{"formula": "the reaction Mo(C6H6)2* + O* → Mo(cyclo[CCHCHCHCHCH])(C6H6)* + OH* on Mo(321)", "xc": "rev-vdW-DF2", "remark": "this method puts whole depositions too far uphill", "energy of reaction with all species adsorbed separately [eV]": -0.42}
{"formula": "surface reaction CH3CH(CH3)CH2CH(CH3)CH3_ads → CH3CH(CH3)CH2C(CH3)CH3_ads + H_ads on single-crystal Ru(10-11)", "xc": "rev-vdW-DF2", "remark": "not checked against measurements", "energy of reaction with all species adsorbed separately [eV]": -0.07}
{"formula": "reaction Al(CH3CH(CH2)CH3)2* → Al(CH3CH(CH2)CH3)* + CH3CH(CH2)CH3* on Al-terminated RuAl(100)", "xc": "r²SCAN+rVV10//rev-vdW-DF2", "remark": "this method puts whole depositions too far uphill", "energy of reaction with all species adsorbed separately [eV]": 0.58}
{"formula": "amorphous SiO2 with 4.1 OH per nm²", "case": "reaction MeSH → SMe* + H* (by S-H scission, opening one of the surface's Si-O bonds; MeSH = methanethiol), 1.45 nm² cell", "xc": "HSE06-D3(BJ)//r²SCAN+rVV10", "remark": "not checked against measurements; one patch of a glass that a learned potential made; the slab has a lower form", "E(adsorbed products) − E(separated reactants) [eV]": 0.05}